Simulation summary

reaction Co(Cp)* → Co(cyclo[CCHCHCHCH])* + H* on Si-terminated CoSi2(111)
functional: harmonic transition-state theory on RPBE//rev-vdW-DF2
log10(k_1/s⁻¹), forward step, T = 200 °C: -7.1
log10(k_1/s⁻¹), forward step, T = 300 °C: -3.7
log10(k_1/s⁻¹), forward step, T = 400 °C: -1.2
log10 of the reverse rate coefficient in s⁻¹ per surface site at 300 °C, for unit coverages of the reacting species: 1.5

C₂H₅(ads) → C₂H₄(ads) + H(ads) on the Ir(211) surface
functional: harmonic transition-state theory on optB88-vdW//rev-vdW-DF2
remark: the same calculation in rev-vdW-DF2 missed its lab check on barriers
log10(k_1/s⁻¹), forward step, T = 200 °C: 10.0
log10(k_1/s⁻¹), forward step, T = 300 °C: 10.6
log10(k_1/s⁻¹), forward step, T = 400 °C: 11.0
log10 of the reverse rate coefficient in s⁻¹ per surface site at 300 °C, for unit coverages of the reacting species: 4.3

P-doped amorphous SiO2 (PSG) with eight Si atoms for every P atom (simulation cell Si₃₂P₄O₇₄), reaction Si-O + H2 → Si-H + H-O of one molecule with one Si-O bond, unreacted molecule beside one Si–O bond (1.63 Å, chosen for a low saddle-point energy), Si under attack 4-fold coordinated by O, leaving O 2-fold by Si at 132° to the bond
functional: r2SCAN+rVV10
remark: the glass is a bond-switching model
Bader charge on Si at the site of attack: 3.26 e
net Bader charge on the departing O: -1.62 e
Bader charge of the molecule's attacking hydrogen: 0.02 e
Bader charge of the transferred hydrogen: -0.01 e

H-adsorbed Al(110) (θ = 8.9 H/nm², initially adsorbate-free surface), in-plane supercell area: 0.90 nm2
functional: r2SCAN+rVV10
remark: a rebuilt layer, which a real surface needn't reach; from a provisional projection
pre-modification mean ICOHP of the Al-Al back bonds that survive, at surface Al that becomes bonded to 1 added H: -1.98 eV
mean ICOHP of remaining aluminum–aluminum back bonds after the modification at surface Al attached to 1 added H: -1.86 eV

amorphous InGaZnO₄ with 6.9 OH groups per square nanometer, reaction O-H* + O-Hf(NEtMe)3* → (O)2Hf(NEtMe)2* + HNEtMe (later ligand exchange; following O-H* + Hf(NEtMe)4 → O-Hf(NEtMe)3* + HNEtMe; the grafted Hf is bonded to two O of the surface), 1.16 nm² simulation cell
functional: transition-state theory on r2SCAN+rVV10
remark: this method missed its lab check on barriers; a higher saddle may lie on the way; may be largely strain; one patch of a glass that a learned potential made; the products lie above the transition state
base-10 logarithm of the rate constant (s⁻¹) at 100 °C, with the start of the path as the reference state: 9.7
base-10 logarithm of the rate constant (s⁻¹) at 200 °C, with the start of the path as the reference state: 10.3
base-10 logarithm of the rate constant (s⁻¹) at 300 °C, with the start of the path as the reference state: 10.7
base-10 logarithm of the rate constant (s⁻¹) at 400 °C, with the start of the path as the reference state: 11.0

SiO₂ film on Si₃N₄, Si dangling bond (backed by two N and one O) with added Cl (charge 0; 0.1 Å into the amorphous SiO2 from the interface; nearest its centre are Cl at 1.0 Å, Si at 1.0 Å and N at 2.2 Å) in a stack
functional: PBEsol on HSE06 geometries
remark: atoms' shifts narrowly missed their lab check; one small model of the interface
defect-induced initial-state N 1s core-level shift for one atom 3.7 Å from the defect center: 0.09 eV
defect-induced initial-state Si 2p core-level shift for one atom 3.8 Å from the defect center: 0.04 eV
defect-induced initial-state O 1s core-level shift for one atom 4.2 Å from the defect center: 0.00 eV
defect-induced initial-state Si 2p core-level shift for one atom 4.2 Å from the defect center: 0.00 eV
defect-induced initial-state N 1s core-level shift for one atom 4.4 Å from the defect center: 0.04 eV

amorphous WO3 with 4.1 OH per nm² (a model of tungsten's native oxide), tricarbonyl(trimethylenemethane)ruthenium adsorbed on a full inhibitor layer of trimethoxy(propyl)silane (bound by Si(nPr)(OMe)3 + H* → SiC5H13O2* + CH4O; 2.0 per nm²), 1.46 nm² cell
functional: HSE06-D3(BJ)//r2SCAN+rVV10
remark: not checked against measurements; one patch of a glass that a learned potential made
molecular adsorption energy, E(surface + molecule) − E(surface) − E(molecule): -0.58 eV

unsaturated Si bond with three Si back-bonds near the SiO₂/Si₀.₇₅Ge₀.₂₅(001) interface, Si₀.₇₅Ge₀.₂₅ being strained to Si, 0.8 Å into the Si0.75Ge0.25 from interface 2, total charge 0, reaction: Si• + HF → Si-F + H
functional: r2SCAN+rVV10
remark: one path at one site in one model; the released atom ends up bonded, not free; the products have a lower arrangement; not checked against measurements
FS energy referenced to the separated reactants, neutral dangling bond and gas-phase HF: -0.63 eV

non-crystalline In–Ga–Zn oxide with [In]:[Ga]:[Zn] = 1:3:6, Zn atom (bonded to 5 O; to 4 O without the defect; 2.46 Å from the defect) at interstitial H (charge +1; as a hydroxyl; nearest metals Zn at 2.5 Å, Zn at 2.5 Å, Zn at 2.5 Å, In at 2.6 Å and Zn at 3.1 Å)
functional: r2SCAN meta-GGA
remark: not checked against measurements; a learned potential made the glass; without the cell's charged background, about 0.2 eV higher per unit of positive charge; with the core hole its sign may differ
initial-state chemical shift of the Zn 1s binding energy from its mean in the defect-free film: 0.23 eV
Zn 1s BE shift (initial state only, same atom, defective minus pristine): 0.17 eV

clean Cu(111) surface, reaction C4H10O3P* → C4H9* + HO3P* at a full inhibitor layer of butylphosphonic acid (bound by BuPO3H2 → PC4H10O3* + ½ H2; 5.4 per nm²), 1.48 nm² periodic slab model
functional: RPBE//r2SCAN+rVV10
remark: r2SCAN+rVV10 missed its lab check on layers' densities and losses; a higher saddle may lie on the way; a surface atom is also pulled from its site; other bonds change too
E_a: 2.79 eV

strontium-doped ZrO₂ in the polar Pca2_1 phase, Sr on 3.12% of cation sites with compensating V_O on 1.56% of O sites, (001) film, -3% biaxial strain, Zr₃₁SrO₆₃ SQS cell, homogeneous polarization switching via Pbcm with O crossing the cation planes
functional: DFT (PBEsol)
remark: not checked against measurements
ferroelectric switching barrier: 99.2 meV per formula unit
ΔE between final and initial polarization states, E_final − E_initial, with dopants kept on their original sites: -0.2 meV per formula unit
switched charge density along c divided by two (P_s): 62.3 μC cm⁻²

non-crystalline In–Ga–Zn oxide with [In]:[Ga]:[Zn] = 5:1:6, Zn atom (bonded to 4 O; to 5 O without the defect; 3.64 Å from the defect) at interstitial H (charge -1; as H on metal; nearest metals Zn at 1.6 Å, Zn at 1.7 Å, In at 2.7 Å, In at 3.4 Å and Ga at 3.6 Å)
functional: LAK on r2SCAN geometries
remark: such values missed their lab check; a learned potential made the glass; usually not the lowest form at this charge; includes a lasting rearrangement of the glass
C_Q (e²qQ/h) of ⁶⁷Zn: -25.3 MHz

one additional N atom incorporated in an amorphous Ta₄N₅ matrix, ensemble average over cells, strongest binding site half occupied when equilibrated with ideal N₂ gas
functional: RPBE on rescaled r2SCAN geometries
remark: not checked against measurements; the glass itself settled at a site, which makes this unsure; a most stable site has a host atom moved to another place, and a lower one may have been missed; a learned potential made the glass
log₁₀ P (gas pressure P in bar) at 25 °C: -31.6
log₁₀ P (gas pressure P in bar) at 100 °C: -23.4
log₁₀ P (gas pressure P in bar) at 400 °C: -8.9

amorphous Al₂O₃ film on amorphous In₃GaZn₂O₈, In atom (bonded to 5 O at 2.00 to 2.34 Å; 2.7 Å into the amorphous In3GaZn2O8 from the interface) in a stack
functional: HSE06 hybrid DFT
remark: one small model of the interface
ground-state intrinsic atomic orbital (IAO) charge on the indium atom: 1.25 e

gaseous GeH2Br, name: bromogermyl radical
functional: ωB97X-D3(BJ)
mode 1 harmonic frequency (6 modes sorted low to high): 319 cm^-1
mode 2 harmonic frequency (6 modes sorted low to high): 581 cm^-1
mode 3 harmonic frequency (6 modes sorted low to high): 659 cm^-1
mode 4 harmonic frequency (6 modes sorted low to high): 846 cm^-1
mode 5 harmonic frequency (6 modes sorted low to high): 2113 cm^-1
mode 6 harmonic frequency (6 modes sorted low to high): 2151 cm^-1

AlAs, silicon–oxygen defect pair (Si_Al–O_As), charge +1, C3v symmetry, local vibrational mode: the highest of 5, 2-fold degenerate
functional: RPBE at r2SCAN's lattice
harmonic mode frequency ω (64-site supercell, Brillouin zone sampled at one point): 475 cm^-1

Si(110) with adsorbed H covering the rest of the surface, band of the bend of SiH bonded to three Si (the higher in wavenumber of 2 such; one mode per cell) at the reacting site after the step Si2H5* → SiH* + SiH4(g) (at two bonded surface atoms (Si-Si2H5 and Si-H)), slab model with a cell area of 1.3 nm²
functional: DFT (PBEsol)
remark: the product may have lower forms
ω_harm: 603 cm^-1

dissociative electron ionisation of an isolated TaOF₃ molecule giving neutral TaOF₂, F⁺ and 2 outgoing electrons
functional: r2SCAN-D4//ωB97X-D3(BJ)
remark: not checked against measurements
thermodynamic threshold (T = 0 K): 24.11 eV

L12 VRh₃
functional: PBEsol + Boltzmann transport with electron-phonon scattering
remark: the same calculation in r2SCAN missed its lab check on Hall coefficients for a constant mean free path
low-field Hall coefficient R_0 at T = 295 K: 3.34 ×10⁻¹⁰ m³/C
phonon-limited μ_H(295 K): 33 cm²/(V s)

isolated neutral Au–Tl diatomic system, collision: head-on, energy: CM frame, electronic state: lowest found
functional: scalar-relativistic CCSD(T)
remark: not checked against measurements
distance of closest approach at 300 eV: 1.062 Å

polar orthorhombic (Pca21) Hf0.5Zr0.5O2 with Sr on 9.38% of the cation sites and compensating vacancies on 4.69% of the O sites, stress-free, one quasi-random Zr15Hf14Sr3O61 cell, single domain, axis 1 the long one and 3 along the polarization as counted from fluorite
functional: r2SCAN meta-GGA
remark: not checked against measurements
stiffness coefficient C44: 71 GPa
stiffness coefficient C55: 55 GPa
stiffness coefficient C66: 84 GPa

the reaction SiH3OC(CH3)(CHC(CH3)(O))* → SiH2OC(CH3)(CHC(CH3)(O))* + H* on Si-terminated MnP-type RhSi(011) (axes b < a < c)
functional: rev-vdW-DF2
remark: this method missed its lab check; the saddle is mainly another motion than the bond's breaking
apparent activation barrier, referenced to the gas-phase reactant: -1.84 eV

reaction Co(iPr-amd)2* → Co(CH3CH(CH2)NC(CH3)NCH(CH3)CH3)(iPr-amd)* + H* on Co/Si-terminated CoSi(100), iPr-amd: N,N'-diisopropylacetamidinate
functional: r2SCAN+rVV10//rev-vdW-DF2
remark: the same calculation in rev-vdW-DF2 missed its lab check; the energy of spin polarization is rev-vdW-DF2's; may be bound too weakly, as this method favours another spin; the barrier may be too low, as DFT didn't follow the whole path; the slab's lower magnetic state isn't used
apparent activation barrier, referenced to the gas-phase reactant: -3.50 eV

WCl₂(ads) → WCl(ads) + Cl(ads) on the W(110) surface
functional: r2SCAN+rVV10//rev-vdW-DF2
remark: this method puts whole depositions too far uphill
reaction energy at infinite separation of the adsorbed species: -0.05 eV